the O3Sm2(0001) surface [No. 164] (11.5 Å thick film) was studied in DFT-PBEsol, where its work function φ equals 4.68 eV. In the lab, O3Sm2 (phase not stated) shows a work function of 2.8 eV (thermionic).